DFT results

DFT-HSE06 run on alpha-aluminum oxide [R-3c], H–Si complex (H_i–Si_Al), charge -1, spin 1/2, about C3 symmetry finished: sum of Al atomic spin populations = 0.02 electrons, sum of H atomic spin populations = 0.01 electrons, sum of O atomic spin populations = 0.42 electrons, sum of Si atomic spin populations = 0.55 electrons
DFT-HSE06 run on intermetallic BaPtSn3 [I4mm], r2SCAN structure finished: ρλ along the a axis at constant λ = 19.3 ×10⁻¹⁶ Ω m², ρ₀λ product along c (constant mean free path approximation) = 26.2 ×10⁻¹⁶ Ω m², resistivity scaling figure of merit ρλ (constant-λ approximation, from orientation-averaged σ) = 21.2 ×10⁻¹⁶ Ω m²
HSE06 on r²SCAN geometries (VASP) run on GaP [F-43m], Mg on Ga's site at the coherent twin boundary on (111), a rotation twin, charge -1 (remark: not checked against measurements; uncertain by about 0.005 eV from the potential step across the fault) finished: dopant segregation energy at the site closest to the fault plane, taken from the side of the polar fault with the lower dopant energy, negative values meaning segregation is favored = -0.023 eV
PBEsol ΔSCF on HSE06 geometries run on orthorhombic Hf0.5Zr0.5O2(100) on amorphous SiO2, O atom (bonded to 1 Si at 1.62 Å and 1 Zr at 2.06 Å with an angle of 120°; 2.5 Å from the defect's centre; 0.5 Å into the amorphous SiO2 from the interface) at an O vacancy (charge 0; 1.8 Å into the orthorhombic Hf0.5Zr0.5O2 from the interface) in a stack (remark: atoms' shifts narrowly missed their lab check; one small model of the interface; the alloy is an ordered stand-in; includes this model's interface dipole) finished: core-level O 1s binding-energy shift (relative to the mean line inside the orthorhombic Hf0.5Zr0.5O2 without the defect) = -0.46 eV, initial-state part of the O 1s shift (relative to the mean line inside the orthorhombic Hf0.5Zr0.5O2 without the defect) = -0.90 eV, O 1s final-state shift relative to the mean line of the defect-free orthorhombic Hf0.5Zr0.5O2 interior = 0.44 eV
ωB97M-V//ωB97X-D3(BJ) run on reaction NiI(NH2)⁺(g, rearranged) → Ni(NH2)(g) + I⁺(g) (remark: not checked against measurements; includes a large, rough spin-orbit shift; a ground state's spin is unsure) finished: energy of dissociation at 0 K = 4.22 eV
ωB97X-D3(BJ) run on intermediate of the gas-phase ligand exchange Ru(Me-amd)2(CO)2 + Si2H6 → RuH(Me-amd)(CO)2 + CH3NC(CH3)N(CH3)SiH2SiH3, singlet, with both the old and the new bonds; Me-amd: N,N'-dimethylacetamidinate finished: Si–N distance (bond formed in the reaction) = 1.96 Å, MBO(Si–N) for the bond formed during the reaction = 0.64
PBEsol on r²SCAN geometries run on TiC [Fm-3m], interstitial Si (remark: not checked against measurements) finished: Si defect formation energy (reference: elemental bulk Si) = 5.24 eV
ωB97M-V//ωB97X-D3(BJ) run on the gas-phase dissociation MnCl(CO)2⁺ → Mn(CO)2 + Cl⁺ (remark: not checked against measurements) finished: energy of dissociation at 0 K = 10.58 eV
r²SCAN-D4/SMD//B3LYP-D4 run on aqueous-phase B–F bond scission of [B(OH)F2-F]⁻ by OH⁻, 3 further explicit waters, etchant at 1 mol/L, dissociative path (remark: this method missed its lab check; the change with temperature is unreliable; continuum solvation is poor at so high a charge) finished: log10 of the Eyring rate constant per bond (s⁻¹) at 80 °C and 1 M etchant = 0.0
ωB97M-V/SMD//B3LYP-D4 with 12 explicit outer waters run on formation of [Ni(CN)(H2O)5]⁺ from [Ni(H2O)6]²⁺ and CN⁻ with release of H2O in aqueous solution, ligand, in any protonation state: cyanide (remark: this method missed its lab check; the method's mean absolute error on like measurements is 1.8 log units) finished: log10 of the association constant at 25 °C = 9.8, ΔrG⦵(25 °C) = -55.9 kJ mol⁻¹
HISS run on silicon-I, Be at a substitutional site (BeSi), net spin 0 μB at charge 0 and 1 μB at charge -1 (remark: the spin is unsure; a lower electronic state was found; such values missed their lab check) finished: 0 K emission peak width (FWHM) for capture of a CBM electron by the 0 charge state = 0.20 eV
r²SCAN on r²SCAN+rVV10 geometries run on bare RuAl(110), surface Al atom (bonded to 6 Ru and 4 Al, and to Cl of the adsorbate; level with the adsorbate-free surface's top heavy atom) beside reacted SiH2Cl2 (split into ClSi (on Ru), 2 × H (on Ru) and Cl (on Al and Ru)), coverage 1.00 per nm² (remark: other products may be lower) finished: ground-state QTAIM charge of Al = 1.99 e, net Bader charge of the core-ionized aluminum atom, core-hole charge included = 0.61 e
HSE06 on r²SCAN geometries run on low-density non-crystalline InGaZnO4 (mass density 5.24 g/cm³), In atom (neighbours O at 2.06, 2.06, 2.08 and 2.12 Å; nearest metal Zn at 3.17 Å; 3.74 Å from the defect) at an O vacancy (charge +1; the missing O was bonded to 1 In, 1 Ga and 1 Zn; nearest metals Ga at 1.5 Å, Zn at 2.0 Å, In at 2.4 Å, Zn at 3.0 Å and In at 3.6 Å) (remark: a learned potential made the glass; this form is never the stable one in HSE06) finished: atomic s spin population ρs in the PAW sphere = 0.003 electrons, p-orbital spin population in the atom's PAW sphere = 0.002 electrons, d spin density integrated over the atom's PAW sphere = 0.001 electrons
DFT-HSE06 run on monoclinic (P21/c) HfO2 with Si on 12.5% of the cation sites, with the dopants filling adjacent cation planes in turn, normal to the polar phase's a axis, stress-free, Hf28Si4O64 cell (remark: not checked against measurements) finished: theoretical Eg (counting any defect levels) = 5.48 eV
DFT-r2SCAN run on Ti impurity at the coincidence-matched Cu(111)/Ta(110) (bcc) heterointerface, one solute atom per 0.78 nm², matched at 14:10 surface cells, rotated by 10.2°, Ta strained by 3.1% and -2.7% (remark: this method missed its lab check; an idealized interface, with no sites tried inside the Ta; the conductor would break within itself first) finished: Rice-Wang embrittlement energy per solute atom, signed negative for embrittlers and positive for cohesion enhancers, solute ending up on the Cu fracture surface = 0.22 eV, ΔW_sep per unit area, solute staying with the Cu slab on separation = 0.05 J/m²
r²SCAN-D4//ωB97X-D3(BJ) run on gas-phase dissociative electron attachment e⁻ + SiMe2I2 → SiMeI2⁻ + CH3 (remark: not checked against measurements) finished: 0 K thermochemical limit for the reaction = 1.05 eV
ωB97X-D3(BJ) run on gaseous VO(OH)2, name: dihydroxooxovanadium finished: net atomic charge of vanadium in the Hirshfeld scheme = 0.65 e, q_Hirshfeld(terminal O on central V) = -0.34 e, Hirshfeld charge per hydroxo ligand = -0.15 e, Hirshfeld Nα − Nβ for the V atom = 1.03, Hirshfeld Nα − Nβ for the terminal O on the central V = -0.04, Hirshfeld spin density on each hydroxide ligand = 0.01
r²SCAN with spin–orbit coupling + Boltzmann transport with a constant relaxation time run on lutetium ruthenium boride (LuRuB2) [Pnma], r2SCAN structure, axes b < a < c (remark: the same calculation in r2SCAN missed its lab check on Hall coefficients for a constant mean free path) finished: low-field ordinary Hall constant at 295 K for a field applied along the a direction (positive if hole-like) = 3.71 ×10⁻¹⁰ m³/C, ordinary Hall coefficient R0 at 295 K in a weak field parallel to b (negative for electron-like carriers) = 6.97 ×10⁻¹⁰ m³/C, RH (ordinary, B → 0, B ∥ c, T = 295 K, negative if electron-like) = 4.84 ×10⁻¹⁰ m³/C, direction-averaged ordinary low-field Hall coefficient RH at 295 K (negative for electrons) = 5.17 ×10⁻¹⁰ m³/C
r²SCAN with a full core hole run on amorphous In-Ga-Zn-O (In:Ga:Zn = 2:1:2), O atom (neighbours Zn at 2.02 Å (which has 4 O), Zn at 2.03 Å (4 O), In at 2.19 Å (6 O), In at 2.19 Å (6 O)), defect-free, quenched sample 2, 1 eV broadening, energy scale calibrated to ZnO's measured peak (remark: not checked against measurements; a learned potential made the glass) finished: σ_peak (O K-edge absorption, 1st of 3 peaks) = 1.24 Mb, cross section at the 2nd of 3 maxima in the O K-edge NEXAFS = 0.78 Mb, O K-edge XANES peak cross-section (peak 3 of 3) = 0.48 Mb
r²SCAN+rVV10 run on BMe3 adsorbed on fluorinated monoclinic HfO2(-111), with 18.3 F per nm², coverage 0.76 per nm², intact (remark: not checked against measurements; the surface is metastable, as it has a lower form) finished: energy of adsorption, negative when adsorption is favorable = -0.43 eV
BEEF-vdW on rescaled rev-vdW-DF2 geometries run on CoAl(110) slab with one Cu atom substituted at the Co site 2.1 Å below its Al/Co-terminated surface (remark: the same calculation in rev-vdW-DF2 missed its lab check on pure metals) finished: Cu-on-Co substitutional formation energy E_form with chemical potentials from the elemental solids (Co ferromagnetic) = 0.63 eV, segregation energy relative to the equivalent site 4.1 Å below the surface (negative if this site is favored) = -0.40 eV
HSE06 on r²SCAN geometries run on aluminum arsenide [F-43m], antiphase domain boundary on (110), after sliding sideways from the ideal structure, under 3% tensile strain along the plane's normal, counting the work against that constant stress (remark: not checked against measurements) finished: planar fault energy = 886 mJ/m²
r²SCAN+rVV10 run on β-Si3N4(0001) with 6.0 NH2 and 6.0 NH per nm², band of the N-H stretch of hydrogen-bonded NH bonded to two Si (one mode per cell) at the reacting site after the step N-H* + SiH3(NiPr2) → N-SiH3* + HNiPr2, 1.5 nm² cell (remark: the product may have lower forms) finished: average length of the bonds undergoing the stretching vibration = 1.019 Å, bond-projected interatomic force constant in Cartesian coordinates = 38.4 eV/Å², length of the H···N hydrogen bond = 2.03 Å
DFT-PBEsol run on polar o-Hf0.5Zr0.5O2 with 3.12% of the cations replaced by Ba and 1.56% of the O sites left vacant as compensation, (111) film at -1% biaxial strain, one quasi-random Zr16Hf15BaO63 cell, single domain, axis 1 the long one and 3 along the polarization as counted from fluorite (remark: not checked against measurements) finished: piezoelectric charge constant d33,f of a clamped film, perpendicular to the film plane = -3.17 pm/V